First-principles data

When Mg2ZnN2 [I4/mmm] (-3.6% biaxial strain in the (100) plane) is calculated with r²SCAN, the c is 11.72 angstrom, the crystal density is 4.241 g cm⁻³, the average nearest-neighbor distance is 1.900 angstrom, the shortest N–neighbor distance in the first coordination shell is 1.790 angstrom, the distance from N to its farthest first-shell neighbor is 1.790 angstrom and the strain component in the direction normal to (100) is 1.066 %.

When MgB2GeN4 [I-42m] (-1.2% uniaxial strain along [100]) is calculated with r²SCAN, the c is 8.429 angstrom, the crystal density is 4.301 g cm⁻³, the average nearest-neighbor distance is 1.706 angstrom, the shortest Ge–neighbor distance in the first coordination shell is 1.853 angstrom, the distance from Ge to its farthest first-shell neighbor is 1.853 angstrom and the strain averaged over the two transverse directions is 0.374 %.